Computed values

clean Mo(110) compared with amorphous SiO$_{2}$ with an OH density of 4.1 nm⁻², initial uptake of tricarbonyl(trimethylenemethane)ruthenium after the inhibitor butanal (100 Pa; a full layer wherever it stays), precursor pressure at the surface 10 Pa / transition-state theory on rev-vdW-DF2//r²SCAN+rVV10 (no better than guessing on published processes) (remark: this method missed its lab check on sticking probabilities; first steps on ideal surfaces, not a film's selectivity; one patch of a glass that a learned potential made; the reference surface relaxed to a lower form; the slab has a lower form; this approach missed its lab check on selectivity; uptake on Mo(110) may be too high) / log10 of the ratio of the uptake rate on Mo(110) to that on SiO$_{2}$ at 150 °C: -33.1